Simulation summary

* Cs3AgAuCl2Br3 in I4mm: MACE-MPA-0 (machine-learned potential) (remark: doubtful: the cell and its end members may not have kept one structure) energy of mixing from Cs3Ag2Cl2Br3 and Cs3Au2Cl2Br3 in the I4/mmm structure -2.096 meV/atom